First-principles data

1. AlAuNiZr [P-3m1, trigonal], (10-10)-oriented surface, 3.7 Å thin film: r²SCAN work function 3.78 eV
2. NbSn2 [I4/mmm], (100) surface, 3.6 Å film: HSEsol (remark: doubtful: it includes the strain energy of another functional's geometry) surface energy 1.54 J/m2
3. Tl3La5 [I4/mcm, tetragonal]: GGA-PBEsol volume 31.3 Å³/atom
4. MgZn6Ga2 [Immm], (010) surface, 3.7 Å film: r2SCAN+D3(BJ) density of states within about 0.2 eV of the Fermi level 0.383 states/eV per atom
5. ordered Hg0.75Cd0.25Te [Pc, monoclinic]: PET-MAD-S 1.6+D3(BJ) (machine-learned potential) elastic Debye temperature 117.0 K
6. ScO [P63/mmc], Cl substituting for O, 1 in 18: SevenNet-0 (machine-learned potential) substitution energy 4.47 eV
7. CuCo6 [C2/m, monoclinic], Ru incorporated on the Co sublattice (Ru_{Co}) (next to 10 Co and 2 Cu), on 1 of 30 sublattice sites: GGA-PBEsol lattice constant a 8.194 Å, lattice constant b 2.469 Å, lattice constant c 7.402 Å, mean distance from the doped site to its 12 nearest neighbours 2.501 Å, change in volume per atom 1.008 %
8. ordered In0.4Ga0.4Al0.2As [I-4m2, tetragonal], (100)-oriented surface, 6.2 Å thin film: HSE12s+SOC theoretical band gap 0.69 eV
9. Heusler AlTiZr2, (110)-oriented surface, 4.8 Å thin film: r²SCAN surface energy 1.67 J/m2
10. ordered Hf0.75Ti0.25Te2 [R-3m, rhombohedral], two-dimensional (2D) nanosheet, 2-layer: HSE06+D3(BJ) theoretical band gap 0.00 eV
11. GaAuCa2 [P4/mmm, tetragonal]: PET-OMat-S (machine-learned potential) energy of formation -0.63 eV/atom
12. PdPt2 [I4/mmm, tetragonal], (110)-oriented surface, 9.8 Å thin film: LDA (remark: doubtful: it includes the strain energy of another functional's geometry) surface energy 2.33 J/m2
13. AlCr3Nb2 [R-3m, rhombohedral], neutral Nb antisite on the Cr site (Nb_{Cr}), periodic cell with 24 atoms: SCAN density of states within about 0.4 eV of the Fermi level 0.598 states/eV per atom
14. BaAu3Ge [I4mm]: r²SCAN lattice constant a 4.810 Å, lattice constant c 10.14 Å, density 11.33 g/cm³, mean distance to the nearest neighbour 2.739 Å, shortest distance between two atoms 2.549 Å
15. CrSi2 [Fddd], (010) surface, 9.5 Å film: HSE (remark: doubtful) largest spin moment on one atom 2.298 μB
16. hafnium indium carbide [R3m, rhombohedral], (11-20)-oriented surface, 6.6 Å thin film: r2SCAN+SOC work function 3.51 eV